Calculated properties

Q: What does r2SCAN+rVV10 give for the removal of one surface atom as H2O(g) on initially bare amorphous InGaZnO4, after adsorbing 6.0 HBr per nm² (1.16 nm² cell) (remark: not checked against measurements; a rebuilt layer, which a real surface needn't reach; an upper bound; one patch of a glass that a learned potential made)?
A: The energy cost of removal at the easiest site found, with any ligands abstracted from the surface is 0.72 eV.

Task: estimate the RPBE on rescaled r2SCAN geometries result for a single Ar atom inserted into amorphous Ti35Al15N50 (in one cell, at the most stable site, with nearby atoms Ti 2.44, Al 2.70, N 2.70, N 2.76, Ti 2.89, Ti 3.03 Å away, without zero-point energy) (remark: not checked against measurements; the glass itself settled at a site, which makes this unsure; a most stable site has a host atom moved to another place, and a lower one may have been missed; a learned potential made the glass).
Answer: lowest solution energy per atom vs. Ar gas 2.91 eV

Task: estimate the DFT-r2SCAN result for germanium substituting for molybdenum (Ge(Mo)) in orthorhombic Mo2C (space group Pbcn, no. 60).
Answer: Bader charge on Ge 0.45 e, μ(Ge) 0 Bohr magnetons, relaxation volume 0.0 Å^3, shortest Ge-C interatomic distance 2.19 Å and shortest Ge-Mo interatomic distance 2.67 Å

Q: What does DFT-HSE06 give for technetium substituting for indium (Tc(In)) in cubic In2O3 (charge +2, spin 1, on the In site with 6 O at a mean 2.19 Å, about C2 symmetry, nucleus: Tc with 6 O at 1.90 to 2.13 Å, part of the defect and with the most spin) (remark: transition-metal guests' couplings missed their lab check; the orbital term is left out, and may be large)?
A: The ⁹⁹Tc hyperfine A-tensor eigenvalue with the smallest absolute value is -230 MHz, the intermediate-magnitude principal value of the ⁹⁹Tc hyperfine tensor is -339 MHz, the principal value of A(⁹⁹Tc) largest in magnitude is -387 MHz and the core-polarisation contribution to the ⁹⁹Tc Fermi contact term is -80.7 MHz.

Task: estimate the DFT-PBEsol result for adsorbed Mn cluster of size n = 4 on an isolated MoS2 monolayer with a 1/16 fraction of S vacancies in its top S plane (lowest form found, unreacted with the surface) (remark: the same calculation in r2SCAN+rVV10 missed its lab check; each separated part has a vacancy of its own).
Answer: energy released per atom when isolated adatoms aggregate into the cluster (positive if exothermic) -0.73 eV and fragmentation energy into adsorbed clusters of 2 and 2 atoms 0.73 eV

Task: estimate the PW6B95-D3(BJ)//ωB97X-D3(BJ) result for the gas-phase formation of BCl3 and CH4 from BCl2CH3 and HCl by protonolysis (remark: the same calculation in ωB97M-V missed its lab check on activation energies).
Answer: ΔH‡(298 K) relative to separated reactants on the singlet surface 124.7 kJ mol⁻¹

Q: What does DFT-r2SCAN give for V_Si with 2 H atoms added, near the interface of Si3N4 on Si(001) (1.2 Å into the Si from interface 1) (remark: one site in one model; includes a wider rearrangement of the stack; its rebonding leaves an atom further out short of a bond; not checked against measurements)?
A: The EB (positive = exothermic binding) from 2 atomic H, same charge 0 on both sides of the reaction is 6.42 eV and the energy to remove 2 H atoms to the free-atom limit, Fermi level at the top of the Si valence band is 6.42 eV.

Q: What does r2SCAN+rVV10 give for (Ca, Zr) co-substituted perovskite BaTiO3 (1 Ca on Ba sites and 1 Zr on Ti sites per 8 formula units) (one quasi-random cell, stress-free, space group R3m) (remark: not checked against measurements)?
A: The theoretical energy band gap is 2.85 eV.

Task: estimate the DFT-r2SCAN result for an O atom (bonded to 3 Ga; 3.29 Å from the defect) at an O vacancy (charge +2; the missing O was bonded to 3 Ga; nearest metals Ga at 1.9 Å, Ga at 2.2 Å, Ga at 2.8 Å, Ga at 3.0 Å and Ga at 3.3 Å) in amorphous In-Ga oxide (In:Ga = 1:5) (remark: not checked against measurements; a learned potential made the glass; includes a lasting rearrangement of the glass; without the cell's charged background, about 0.2 eV higher per unit of positive charge; with the core hole its sign may differ).
Answer: O 1s BE shift (initial state only) vs. mean O BE of the defect-free film 0.16 eV and initial-state O 1s core-level binding energy shift relative to the same atom in the defect-free structure 0.14 eV

Q: What does r2SCAN+rVV10 on rev-vdW-DF2 geometries give for an ordered monolayer of the amine C6H7N (R-NH2 → RNH2*, R = phenyl) on bare Ta(110) substrate (3.72 molecules per nm², 2 per cell) (remark: this kind of calculation missed its lab check; such changes were mostly too negative; a ring has leant over, and binds through its carbons)?
A: The ΔWF upon coating is -2.27 eV.

Q: What does ωB97X-D3(BJ) give for the product complex of the gas-phase protolysis Ru(EtCp)(dmpd) + HI → Ru(dmpd)I + EtCpH (singlet; EtCpH: 1-ethylcyclopentadiene, dmpd: 2,4-dimethylpentadienyl)?
A: The H–C distance (bond formed in the reaction) is 1.09 Å and the bond order (Mayer) of the H–C bond formed on going from reactants to products is 0.94.

Task: estimate the r2SCAN+rVV10 result for initially bare bixbyite Y2O3(111), after adsorbing 0.5 HBr per nm² (1.94 nm² cell) (remark: from a provisional projection).
Answer: mean Br-Y ICOHP for added Br bonded to 3 Y -1.86 eV and average Br–Y ICOBI of added Br atoms coordinated to 3 Y 0.30